First-principles data

Sc2NbZn (space group P4/mmm, No. 123) | r2SCAN+rVV10 (remark: doubtful: it includes the strain energy of another functional's geometry) | ΔE_f: -0.13 eV per atom
CuAlSnTe4 (space group I-4, No. 82) | vdW-DF-cx (remark: doubtful: it includes the strain energy of another functional's geometry) | ΔE_f: -0.19 eV per atom
AgCu2Sn (space group I-4m2, No. 119) | r²SCAN | ΔE_f: 0.13 eV per atom
ScPt2Zn2Ga2 (space group R-3m, No. 166) | GGA-PBEsol | ΔE_f: -0.71 eV per atom
LiRbTe (space group F-43m) | GGA-PBEsol | ΔE_f: -0.78 eV per atom
Sr2Cu (space group Fm-3m, No. 225) | r²SCAN | ΔE_f: 0.12 eV per atom
NbWSSe3 (space group P3m1, No. 156) | HSE06+D3(BJ) | ΔE_f: -0.87 eV per atom
ordered Cd0.5Hg0.5O (space group I-42d, No. 122) | GGA-PBEsol | ΔE_f: -0.61 eV per atom
Mg3Ti2Ru (space group P4/mmm, No. 123) | PET-OMat-S (machine-learned potential) | ΔE_f: -0.14 eV per atom
V3S2Se4 (space group P-3m1, No. 164) | TM (remark: doubtful: it includes the strain energy of another functional's geometry) | ΔE_f: -0.82 eV per atom
Ca2ZnPtN (space group P4/mmm, No. 123) | optB88-vdW | ΔE_f: -0.79 eV per atom
CaLaPdAu (space group Amm2, No. 38) | HSE (remark: doubtful: it includes the strain energy of another functional's geometry) | ΔE_f: -0.85 eV per atom
HfZr2BC (space group C2/c, No. 15) | PET-OMAD-S (machine-learned potential) | ΔE_f: -0.58 eV per atom
TiVS3Se (space group Cm, No. 8) | rVV10 | ΔE_f: -1.11 eV per atom
HfNbMo2C4 (space group Cmmm, No. 65) | r²SCAN | ΔE_f: -0.40 eV per atom
NaMgAs (space group P-6m2, No. 187) | HSE (remark: doubtful: it includes the strain energy of another functional's geometry) | ΔE_f: -0.53 eV per atom
K2NaLiTeSe (space group I212121, No. 24) | PET-MAD-S 1.6 (machine-learned potential) | ΔE_f: -1.29 eV per atom
MoPd4 (space group R-3m) | RPA@r2SCAN | ΔE_f: -0.02 eV per atom
W2IrNiCu2Al2 (space group P-4m2, No. 115) | PET-OMat-S (machine-learned potential) (remark: doubtful: it relaxed to a cell whose proportions differ from the given one's by over 8%) | ΔE_f: -0.02 eV per atom
K2Li2SrP2 (space group R-3m, No. 166) | GGA-PBEsol | ΔE_f: -0.62 eV per atom
W3VSe4Te4 (space group Pmm2, No. 25) | LDA (remark: doubtful: it includes the strain energy of another functional's geometry) | ΔE_f: -0.29 eV per atom
In4AsN2P (space group Cm, No. 8) | HSE | ΔE_f: 0.07 eV per atom
Zr6AlO (space group R-3, No. 148) | GGA-PBEsol | ΔE_f: -0.81 eV per atom
LiNaHgF6 (space group P312, No. 149) | GGA-PBEsol | ΔE_f: -1.71 eV per atom